A fluorine interstitial defect (F_i) in cubic iridium (Ir) (Fm-3m, No. 225) (under 1 bar of F2, if no compound forms) was studied in RPBE on rescaled r²SCAN geometries (remark: not checked against measurements), where its log10 of the fluorine solubility (atoms per host atom) at 100 °C equals -65.8, its log10 of the fluorine solubility (atoms per host atom) at 400 °C equals -38.5 and its log10 of the fluorine solubility (atoms per host atom) at 800 °C equals -25.7.
F trapped at a vacancy in cubic nickel (Ni) (Fm-3m, No. 225) (ferromagnetic, vacancies in equilibrium, under 1 bar of F2, if no compound forms) was studied in r²SCAN on rescaled RPBE geometries (remark: not checked against measurements; this functional tends to overestimate metals' moments), where its log10 of the fluorine solubility (atoms per host atom) at 100 °C equals -5.7, its log10 of the fluorine solubility (atoms per host atom) at 400 °C equals -4.2 and its log10 of the fluorine solubility (atoms per host atom) at 800 °C equals -3.4.